DFT results

Within RPBE on r2SCAN geometries, the recoil ejection of SiF3 from the surface of HF-treated Si(110) (starting termination of one H per top Si, uptake of 3.2 HF per nm²) (whole SiF₃ group kicked along the outward surface normal, 1 Si–Si bond to the surface, group's Si atom 0.97 Å below the topmost atom, 1.25 nm² cell, 0 K) (remark: the same calculation in r2SCAN missed its lab check on differences between elements' cohesive energies) is found to have an energy to remove a neutral SiF₃ fragment to infinity without any relaxation of 2.82 eV.

Within r²SCAN, the recoil ejection of HfBr2 from the surface of m-HfO₂(1̄11) surface, modified from bare by replacing O with 2 Br (5.3 nm⁻²) (collective outward surface-normal kick of HfBr₂, 3 Hf-Br and 1 Hf-O substrate bonds, Hf 2.07 Å below the highest atom, 1.31 nm² cell, 0 K) (remark: not checked against measurements) is found to have an energy to remove a neutral HfBr₂ fragment to infinity without any relaxation of 11.18 eV.